First-principles data

* ordered W0.25Mo0.75S2, isolated sheet, +4.5% uniaxial strain along a shortest lattice vector: PBE electron affinity 4.5 eV
* HfPtS2Se2, isolated sheet: HSE06 electron affinity 4.7 eV
* lead selenide (PbSe), isolated sheet, on the lattice of SnSe: r2SCAN electron affinity 2.8 eV
* SbScSeTe2, sheet: PBE (remark: doubtful) electron affinity 3.6 eV
* Sn2STe, sheet: LAK electron affinity 3.3 eV
* tin disulfide (SnS2), isolated sheet, +3% biaxial strain in its plane: PBEsol electron affinity 5.4 eV
* scandium chloride (ScCl3), isolated sheet: HSE06 electron affinity 3.6 eV
* ordered In0.5Ga0.5S0.5Se0.5, isolated sheet, +3% biaxial strain in its plane: PBEsol (remark: doubtful) electron affinity 4.7 eV
* platinum disulfide (PtS2), isolated sheet, +1.2% biaxial strain in its plane: HSE06@PBE electron affinity 4.5 eV
* BiTeCl, sheet, -0.8% uniaxial strain along a shortest lattice vector: PBEsol (remark: doubtful) electron affinity 4.0 eV
* ordered SnS1.25Se0.75, isolated sheet: PBEsol (remark: doubtful) electron affinity 5.2 eV
* ZrSSe, isolated sheet: PBE electron affinity 5.2 eV